{"formula": "distorted form of the adsorbate-free c-TaN(100) surface", "case": "surface Ta atom (bonded to 5 N, and to Si of the adsorbate; 0.6 Å below the adsorbate-free surface's top heavy atom) beside intact adsorbed SiCl4, adsorbed at a surface density of 0.65 × 10¹⁴ per cm²", "xc": "r2SCAN+rVV10", "remark": "the thin slab distorts; the surface is metastable, as it has a lower form; partly dissociated, with a bond stretched by over 18%; at best metastable, as a reacted form is lower", "shortest bond length Ta-N [Å]": 2.16, "longest bond length Ta-N [Å]": 2.34, "bond length Ta-Si (to the adsorbate) [Å]": 2.80}
{"formula": "low-cristobalite SiO2 (101) facet terminated by single silanols at 4.9/nm²", "case": "Ta atom (in C6H20N4Ta; bonded to 4 N, and to O of the surface) of the adsorbed product of the step O-Ta(NMe2)4* + NH3 → O-Ta(NH2)(NMe2)3* + HNMe2 (earlier: Ta(NMe2)5 binds at O-H and loses NMe2 as HNMe2), adsorbed at a surface density of 0.61 × 10¹⁴ per cm²", "xc": "r2SCAN+rVV10", "remark": "the product may have lower forms", "shortest bond length Ta-N [Å]": 1.98, "longest bond length Ta-N [Å]": 2.03, "bond length Ta-O (to the surface) [Å]": 1.98, "height above the adsorbate-free surface's top heavy atom [Å]": 2.0}